Compound & Space group & Theory & Result \\
\hline
Zr4NbAl3 & I4/mcm & r²SCAN & electrons per atom (filled shells, Zr 4d) 3.1; band centre from the Fermi level (filled shells, Zr 4d) -1.44 eV; electrons per atom (filled shells, Nb 4d) 4.3; band centre from the Fermi level (filled shells, Nb 4d) -1.70 eV; electrons per atom (filled shells, Al 3p) 2.3; band centre from the Fermi level (filled shells, Al 3p) -2.02 eV \\
La5Si3N9 & Cmce & r²SCAN & electrons per atom (filled shells, La 5d) 1.3; band centre from the valence band top (filled shells, La 5d) -2.35 eV; electrons per atom (filled shells, La 4f) 0.2; band centre from the valence band top (filled shells, La 4f) -1.45 eV; electrons per atom (filled shells, Si 3p) 1.0; band centre from the valence band top (filled shells, Si 3p) -4.33 eV \\
Ba6Mg5Ag & Cmmm & r²SCAN & electrons per atom (filled shells, Ba 5p) 6.0; band centre from the Fermi level (filled shells, Ba 5p) -14.25 eV; electrons per atom (filled shells, Ag 4d) 9.9; band centre from the Fermi level (filled shells, Ag 4d) -4.52 eV \\
Y2Co3Si5 & Ibam & r²SCAN & electrons per atom (filled shells, Y 4d) 2.4; band centre from the Fermi level (filled shells, Y 4d) -3.05 eV; electrons per atom (filled shells, Co 3d) 8.0; band centre from the Fermi level (filled shells, Co 3d) -1.88 eV; electrons per atom (filled shells, Si 3p) 2.9; band centre from the Fermi level (filled shells, Si 3p) -3.89 eV \\
Sc3Ni2RhSn3 & P-62m & r²SCAN & electrons per atom (filled shells, Sn 5s) 1.4; band centre from the Fermi level (filled shells, Sn 5s) -8.13 eV; electrons per atom (filled shells, Sn 5p) 3.1; band centre from the Fermi level (filled shells, Sn 5p) -3.16 eV \\
Tl2CdSiSe4 & I-42m & r²SCAN+rVV10 & electrons per atom (filled shells, Se 4p) 4.6; band centre from the valence band top (filled shells, Se 4p) -2.31 eV \\
La3Ru2Pd2Ge4 & Immm & r²SCAN & electrons per atom (filled shells, La 5d) 1.9; band centre from the Fermi level (filled shells, La 5d) -2.49 eV; electrons per atom (filled shells, La 4f) 0.2; band centre from the Fermi level (filled shells, La 4f) -1.74 eV; electrons per atom (filled shells, Ru 4d) 7.5; band centre from the Fermi level (filled shells, Ru 4d) -2.20 eV \\
TiTcRhSn & F-43m & r²SCAN & electrons per atom (filled shells, Sn 5s) 1.3; band centre from the Fermi level (filled shells, Sn 5s) -9.23 eV; electrons per atom (filled shells, Sn 5p) 2.8; band centre from the Fermi level (filled shells, Sn 5p) -4.54 eV \\
VF3 & C2/c & r²SCAN+U & electrons per atom (filled shells, V 3d) 2.9; band centre from the valence band top (filled shells, V 3d) -2.51 eV; electrons per atom (filled shells, F 2p) 5.6; band centre from the valence band top (filled shells, F 2p) -5.05 eV \\
YNi4Sn12 & Im-3 & r²SCAN & electrons per atom (filled shells, Y 4d) 2.1; band centre from the Fermi level (filled shells, Y 4d) -2.43 eV; electrons per atom (filled shells, Ni 3d) 8.9; band centre from the Fermi level (filled shells, Ni 3d) -2.18 eV; electrons per atom (filled shells, Sn 5s) 1.5; band centre from the Fermi level (filled shells, Sn 5s) -7.15 eV \\
Zr4In2CN & P-3m1 & r²SCAN & electrons per atom (filled shells, Zr 4d) 2.8; band centre from the Fermi level (filled shells, Zr 4d) -2.66 eV; electrons per atom (filled shells, In 5s) 1.2; band centre from the Fermi level (filled shells, In 5s) -5.50 eV; electrons per atom (filled shells, In 5p) 2.2; band centre from the Fermi level (filled shells, In 5p) -2.51 eV \\
Fr2TlInCl6 & Fm-3m & r²SCAN+rVV10 & electrons per atom (filled shells, Cl 3p) 5.5; band centre from the valence band top (filled shells, Cl 3p) -2.13 eV \\